Calculated properties

CrPSe in P2$_1$3 was studied in DFT-r2SCAN, where its calculated minimum vertical gap between the valence and conduction bands equals 1.62 eV.
Within DFT-HSE06, Mg$_3$PtH$_6$ in Cmc2$_1$ is found to have a calculated minimum vertical gap between the valence and conduction bands of 2.23 eV, a calculated fundamental gap including spin–orbit effects of 1.83 eV and a calculated SOC-corrected minimum direct gap of 2.19 eV.
NaHfCl$_{14}$ in P1 was studied in DFT-HSE06, where its calculated minimum vertical gap between the valence and conduction bands equals 1.33 eV and its calculated fundamental gap including spin–orbit effects equals 1.27 eV.
Within r²SCAN+U, Sr$_2$Ni$_3$F$_{10}$ in C2/m is found to have a calculated minimum vertical gap between the valence and conduction bands of 5.11 eV.
Within DFT-HSE06, NaSrScF$_6$ in P$\bar{3}$1c is found to have a calculated minimum vertical gap between the valence and conduction bands of 9.40 eV and a calculated fundamental gap including spin–orbit effects of 9.36 eV.
C$_6$H$_{14}$N$_2$ in P2$_1$/c was studied in DFT-HSE06, where its calculated minimum vertical gap between the valence and conduction bands equals 5.91 eV and its calculated fundamental gap including spin–orbit effects equals 5.89 eV.
Within DFT-HSE06, Mn$_2$ZrTe$_4$ in C2/m is found to have a calculated minimum vertical gap between the valence and conduction bands of 0.10 eV.
Within r²SCAN+rVV10, Tl$_3$P$_{11}$ in Cm is found to have a calculated minimum vertical gap between the valence and conduction bands of 0.87 eV and a calculated fundamental gap including spin–orbit effects of 0.47 eV.
Within DFT-HSE06, NaAgGa2Cl8 in P-3 is found to have a calculated minimum vertical gap between the valence and conduction bands of 4.57 eV and a calculated fundamental gap including spin–orbit effects of 4.47 eV.
Rb$_3$NaTe$_2$ in Ibam was studied in DFT-HSE06, where its calculated minimum vertical gap between the valence and conduction bands equals 2.66 eV, its calculated fundamental gap including spin–orbit effects equals 2.45 eV and its calculated SOC-corrected minimum direct gap equals 2.47 eV.
Within DFT-HSE06, La$_2$MnFeO$_6$ in P$\bar{1}$ is found to have a calculated minimum vertical gap between the valence and conduction bands of 2.10 eV.
EuHfO3 in Imma was studied in DFT-HSE06, where its calculated minimum vertical gap between the valence and conduction bands equals 2.18 eV.
Within DFT-HSE06, KMnAlH6 in P-6m2 is found to have a calculated minimum vertical gap between the valence and conduction bands of 2.43 eV.
Within DFT-HSE06, Au$_2$GeTe$_2$ in P2$_1$/c is found to have a calculated minimum vertical gap between the valence and conduction bands of 0.78 eV, a calculated fundamental gap including spin–orbit effects of 0.66 eV and a calculated SOC-corrected minimum direct gap of 0.72 eV.
Within DFT-HSE06, Na$_3$NpF$_7$ in Cm is found to have a calculated minimum vertical gap between the valence and conduction bands of 4.22 eV.
C$_{18}$H$_8$B$_2$N$_4$O$_4$ in P$\bar{1}$ was studied in DFT-HSE06, where its calculated minimum vertical gap between the valence and conduction bands equals 1.44 eV and its calculated fundamental gap including spin–orbit effects equals 1.08 eV.